Calculations on LuNbCo4 [#216] with MACE-MPA-0 (machine-learned potential) yield a longitudinal sound velocity v_l (polycrystalline) of 4.358 km s⁻¹, a polycrystalline transverse sound velocity of 2.021 km s⁻¹ and a θ_D^el of 282.4 K.
Calculations on FePd7 [#225] with PBEsol yield a longitudinal sound velocity v_l (polycrystalline) of 5.033 km s⁻¹, a polycrystalline transverse sound velocity of 2.448 km s⁻¹ and a θ_D^el of 337.4 K.
With PET-OMat-S (machine-learned potential), we obtain for CoAu3 [#221] (at the lattice parameters of CoPt3) a longitudinal sound velocity v_l (polycrystalline) of 4.054 km s⁻¹, a polycrystalline transverse sound velocity of 1.578 km s⁻¹ and a θ_D^el of 217.7 K.
With LDA, we obtain for Cs2RbAgF6 [#225] (remark: doubtful: the cell is unstable against strain in DFT) a longitudinal sound velocity v_l (polycrystalline) of 3.496 km s⁻¹, a polycrystalline transverse sound velocity of 1.366 km s⁻¹ and a θ_D^el of 173.2 K.
With PBEsol, we obtain for LaAuCu4 [F-43m] a longitudinal sound velocity v_l (polycrystalline) of 4.032 km s⁻¹, a polycrystalline transverse sound velocity of 1.871 km s⁻¹ and a θ_D^el of 252.2 K.
With r2SCAN, we obtain for D022 VPt3 [I4/mmm] a longitudinal sound velocity v_l (polycrystalline) of 4.823 km s⁻¹, a polycrystalline transverse sound velocity of 2.606 km s⁻¹ and a θ_D^el of 353.3 K.
Calculations on Co4RhNi [P-6m2] with r²SCAN+rVV10 yield a longitudinal sound velocity v_l (polycrystalline) of 6.247 km s⁻¹, a polycrystalline transverse sound velocity of 3.308 km s⁻¹ and a θ_D^el of 491.4 K.
With PBEsol, we obtain for LiVOsSn [#216] a longitudinal sound velocity v_l (polycrystalline) of 4.968 km s⁻¹, a polycrystalline transverse sound velocity of 2.442 km s⁻¹ and a θ_D^el of 334.2 K.
With SevenNet-0 (machine-learned potential), we obtain for Co8TiMn3Ga4 [#221] a longitudinal sound velocity v_l (polycrystalline) of 5.222 km s⁻¹, a polycrystalline transverse sound velocity of 2.433 km s⁻¹ and a θ_D^el of 357.7 K.
Calculations on Sr2AuSb [#225] with PET-OMat-S (machine-learned potential) yield a longitudinal sound velocity v_l (polycrystalline) of 3.140 km s⁻¹, a polycrystalline transverse sound velocity of 1.769 km s⁻¹ and a θ_D^el of 186.2 K.
With PBEsol, we obtain for Sr2CoO3H [#71] a longitudinal sound velocity v_l (polycrystalline) of 6.325 km s⁻¹, a polycrystalline transverse sound velocity of 3.653 km s⁻¹ and a θ_D^el of 530.0 K.
With SevenNet-0 (machine-learned potential), we obtain for Ag3SO4F [#215] a longitudinal sound velocity v_l (polycrystalline) of 3.193 km s⁻¹, a polycrystalline transverse sound velocity of 0.640 km s⁻¹ and a θ_D^el of 88.92 K.